Calculations on NiSnO₃ (nickel tin oxide) in #148 with r2SCAN+U yield a compression modulus of 183 GPa.
With DFT (r2SCAN), we obtain for Cu₅O(PO₄)₃ in #11 a magnetic moment per atom of 0.00 μ_B/atom.
With r2SCAN+U+rVV10, we obtain for ScCrCl₆ (scandium chromium chloride) in #5 a me* (5° from [101]) of 3.1 m_e, an electron effective mass along [010] of 9.4 m_e and a me* (5° from [101̄]) of 30 m_e.
With r2SCAN+rVV10, we obtain for C₂₀H₁₄N₆PdS₄ in #2 a compression modulus of 14 GPa.
With r2SCAN + spin-orbit coupling, we obtain for Cs₆OCl₄ in #167 an electronic band gap at the r2SCAN+SOC level of 2.62 eV.
With r2SCAN+rVV10, we obtain for Rb₂AgRhBr₆ (rubidium silver rhodium bromide) in #164 an ab-plane hole mass of 3.9 m_e and a mh* (∥ c) of 2.1 m_e.
Calculations on Li₅BiSi₂O₈ in #5 with hybrid DFT (HSE06) yield a theoretical band gap Eg of 3.84 eV.
Calculations on PtInF₆ (platinum indium fluoride) in #12 with r2SCAN+rVV10 shifted to the HSE06 gap yield a direct absorption onset at α = 1 μm⁻¹ of 4.18 eV, a theoretical absorption onset relative to the band gap of 1.36 eV, a direct absorption onset at α = 10 μm⁻¹ of 4.43 eV, a direct optical absorption coefficient α at λ = 589 nm of 0.00 per μm and an ideal solar conversion efficiency of a 0.5 micron thick PV cell without phonon-assisted absorption of 0.6 %.
Calculations on C14H9Cl2N3O3S in P-1 with hybrid DFT (HSE06) yield a theoretical Eg^dir of 2.55 eV and a theoretical band gap in the presence of spin-orbit coupling of 2.48 eV.
Calculations on NbPd6Sn in P4/mmm with DFT (r2SCAN) yield a shear modulus of 72.2 GPa, a modulus of elasticity of 192 GPa, a transverse contraction ratio of 0.33, a density of 11.3 g/cc, a bulk modulus of elasticity of 184 GPa and a Ranganathan–Ostoja-Starzewski anisotropy index of 0.25.
With hybrid DFT (HSE06), we obtain for Sr₂Ca₂Bi₂S (strontium calcium bismuth sulfide) in #139 a theoretical Eg^dir of 1.25 eV, a theoretical band gap in the presence of spin-orbit coupling of 0.76 eV and a theoretical smallest same-k valence-to-conduction gap with SOC of 0.77 eV.
With DFT (r2SCAN), we obtain for ThBeSn in P63/mmc a DOS at EF with SOC of 0.19 per eV per atom.